monoclinic WNbCN (Pm, no. 6), (001) plane strained biaxially by -1.5%, remaining dimensions unchanged by LAK -> density of states within about 0.2 eV of the Fermi level 0.268 states/eV per atom
orthorhombic Ge3C (Imm2, no. 44) by MS0 -> density of states within about 0.2 eV of the Fermi level 0.055 states/eV per atom
VCr2CoRh4 (I4/mmm), at 6 GPa by r2SCAN (remark: doubtful) -> density of states within about 0.2 eV of the Fermi level 1.026 states/eV per atom, spin polarisation near the Fermi level 4.26 %, largest spin moment on one atom 2.525 μB
orthorhombic Ni2Te (Cmcm, no. 63), same cell size and shape as Ni2Se by vdW-DF2 -> density of states within about 0.2 eV of the Fermi level 1.166 states/eV per atom
tetragonal In4LiY5 (P4/mmm, no. 123), pressure: 4 GPa by LDA -> density of states within about 0.2 eV of the Fermi level 0.675 states/eV per atom
tetragonal Ni4Pt (I4/m, no. 87) by v2-sregTM -> density of states within about 0.2 eV of the Fermi level 1.270 states/eV per atom, spin polarisation near the Fermi level -72.90 %, largest spin moment on one atom 0.704 μB
monoclinic Al3Ir7 (C2/m, no. 12) by r2SCAN -> density of states within about 0.2 eV of the Fermi level 0.478 states/eV per atom
tetragonal PbInCo2Ir2Hf2 (P-4m2, no. 115) by r2SCAN -> density of states within about 0.2 eV of the Fermi level 0.292 states/eV per atom, spin polarisation near the Fermi level 46.84 %, largest spin moment on one atom 1.670 μB
orthorhombic Hf2ZrS (Cmcm, no. 63) by BEEF-vdW -> density of states within about 0.2 eV of the Fermi level 0.594 states/eV per atom
Ru9Pt (P-6m2), +1.8% shear strain between [1-100] and [11-20] by PBEsol -> density of states within about 0.2 eV of the Fermi level 0.852 states/eV per atom, energy relative to the unstrained cell 2.603 meV/atom, shear stress 3.454 GPa
W2B (I4/mcm), at 3 GPa by r²SCAN-L -> density of states within about 0.2 eV of the Fermi level 0.560 states/eV per atom
TiWMn (I4mm), -1% biaxial strain in the (110) plane by r2SCAN -> density of states within about 0.2 eV of the Fermi level 0.401 states/eV per atom, mean Fermi velocity 5.600 10⁵ m/s, energy relative to the unstrained cell 3.523 meV/atom, mean in-plane stress, positive in tension -3.900 GPa
tetragonal Au5HfY4 (P4/mmm, no. 123), same cell size and shape as Y4HfRh5 by r2SCAN -> density of states within about 0.2 eV of the Fermi level 0.683 states/eV per atom
tetragonal IrBa2O4 (I4/mmm, no. 139), ε_biax = +1% in the (001) plane by r2SCAN -> density of states within about 0.2 eV of the Fermi level 0.527 states/eV per atom, energy relative to the unstrained cell 2.930 meV/atom, mean in-plane stress, positive in tension 2.886 GPa
Ag5Al4 (Immm) by HSE06 -> density of states within about 0.2 eV of the Fermi level 0.275 states/eV per atom
MoB (I41/amd), -3% uniaxial strain along [001] by HSE06 -> density of states within about 0.2 eV of the Fermi level 0.273 states/eV per atom, energy relative to the unstrained cell 15.68 meV/atom, uniaxial stress, positive in tension -16.70 GPa
orthorhombic CuCoO4 (Cmmm, no. 65) by LDA -> density of states within about 0.2 eV of the Fermi level 0.839 states/eV per atom, spin polarisation near the Fermi level -3.17 %, largest spin moment on one atom 0.812 μB
trigonal Bi2PrZn3 (P-3m1, no. 164), ε_biax = +1.2% in the (0001) plane by HSE06 -> density of states within about 0.2 eV of the Fermi level 0.329 states/eV per atom, spin polarisation near the Fermi level 11.15 %, largest spin moment on one atom 1.944 μB
orthorhombic ordered NbGa0.75Al0.25 (Pmm2, no. 25) by MS-B86bl -> density of states within about 0.2 eV of the Fermi level 0.269 states/eV per atom
orthorhombic FeZr2Hf4As2 (Amm2, no. 38) by MS0 -> density of states within about 0.2 eV of the Fermi level 0.836 states/eV per atom
full-Heusler SnPd2Mn by r2SCAN -> density of states within about 0.2 eV of the Fermi level 0.380 states/eV per atom, mean Fermi velocity 8.308 10⁵ m/s, spin polarisation near the Fermi level -9.26 %, shear modulus (Hill average) 33.81 GPa, Young's modulus (Hill average) 93.97 GPa, elastic constant C11 155.7 GPa
rhombohedral PdCo5Fe (R3m, no. 160), -1.6% uniaxial deformation along [11-20] by r2SCAN -> density of states within about 0.2 eV of the Fermi level 0.812 states/eV per atom, spin polarisation near the Fermi level -66.36 %, largest spin moment on one atom 2.825 μB
Rh2NiCu2Al5 (Cm) by vdW-DF -> density of states within about 0.2 eV of the Fermi level 0.401 states/eV per atom
AlV2C MAX phase, (10-10) plane strained biaxially by +2.25%, remaining dimensions unchanged by vdW-DF3-opt1 -> density of states within about 0.2 eV of the Fermi level 0.606 states/eV per atom
tetragonal NiPd2CoFe4 (I4/mmm, no. 139), ε_biax = +1.2% in the (001) plane by r2SCAN -> density of states within about 0.2 eV of the Fermi level 0.828 states/eV per atom, spin polarisation near the Fermi level -70.68 %, largest spin moment on one atom 3.172 μB, orbital moment of the most magnetic element 0.061 μB, energy relative to the unstrained cell 1.337 meV/atom, mean in-plane stress, positive in tension 1.467 GPa
tetragonal Ni5Os4 (I4/mmm, no. 139) by r²SCAN+rVV10 -> density of states within about 0.2 eV of the Fermi level 1.144 states/eV per atom
Y3PdZn2 (P4/mmm), +1.2% uniaxial strain along [001] by TM -> density of states within about 0.2 eV of the Fermi level 0.721 states/eV per atom
Mn4Pd4Ni (I4/mmm) by r2SCAN -> density of states within about 0.2 eV of the Fermi level 0.550 states/eV per atom, spin polarisation near the Fermi level -49.80 %, largest spin moment on one atom 3.889 μB
tetragonal SnLa3N2 (I4/mmm, no. 139) by WC -> density of states within about 0.2 eV of the Fermi level 0.606 states/eV per atom
Ge2BiSbTe6 (Cm) by PBEsol -> density of states within about 0.2 eV of the Fermi level 0.334 states/eV per atom
orthorhombic Ag2Ni3Rh (Amm2, no. 38) by PBEsol -> density of states within about 0.2 eV of the Fermi level 1.439 states/eV per atom, spin polarisation near the Fermi level -61.26 %, largest spin moment on one atom 0.629 μB
hexagonal AlCr2N (P6_3/mmc, no. 194) by r2SCAN -> density of states within about 0.2 eV of the Fermi level 0.429 states/eV per atom, spin polarisation near the Fermi level 8.75 %, largest spin moment on one atom 2.119 μB